First-principles data

r2SCAN+SOC gives Sc4ZnPt7 [C2] (far pair) (remark: doubtful: it includes the strain energy of another functional's geometry) an E_int of the pair (< 0 for attraction) of 0.244 eV.
GGA-PBEsol predicts that a neutral Os-on-Li antisite (6-fold site) in Li4OsH6 [R-3c] (44-atom cell) has a total spin moment ms of the cell of 1 Bohr magnetons and a largest local spin magnetic moment μ_spin of 0.515 Bohr magnetons.
N12 predicts that Pb substituting for In in InAl5As3Sb3 [P3m1] (1 in 4) has a ΔE_sub of 1.3 eV.
HSE gives an Ag dopant on a Sr site (Ag(Sr)) (site 2 of 2) in α-SrSiO3 [C2/c] (site fraction 1/6) a ΔE_sub of 8.4 eV.
r²SCAN gives the (11-20) surface of NbAuAl [P-6m2] (13.1 Å film) a γ_surf of 1.8 J/m².
Experimentally, ZnNa2Ge2S6 (Cc) has a band gap of 3.25 eV. HSE gives ZnNa2Ge2S6 [Cc] a theoretical max. energy gap near EF of 3.517 eV and a theoretical occupied-unoccupied gap of 3.517 eV.
r²SCAN gives Sc2MgB6(10-10) [P6/mmm] (thickness t = 18.6 Å) a γ_surf of 2.9 J/m².
HLE16 gives scheelite-type TcCsO4(001) (thickness t = 7.0 Å) an E_vac − E_VBM of 8.9 eV.
HSE predicts that a neutral Al-on-Sc antisite in Sc2Cu3Al [P63/mmc] (36-atom cell) has a DOS within ~0.4 eV of EF of 0.462 states/eV per atom.
N12 predicts that the (010) surface of PdAu4Al [Amm2] (8.0 Å film) (remark: doubtful: it includes the strain energy of another functional's geometry) has a γ_surf of 1.1 J/m².
r²SCAN gives Ni2PdSi4 [Cm] a ρ_calc of 5.816 g/cm3, an average nearest-neighbor distance of 2.320 angstrom, an a of 11.22 angstrom, a b lattice parameter of 3.546 angstrom, a c of 4.877 angstrom and a conventional unit-cell parameter β of 98.35 deg.
LDA gives Cu4NiCo(010) [Cm] (thickness t = 7.4 Å) a total magnetic moment per atom of 0.3 μ_B/atom.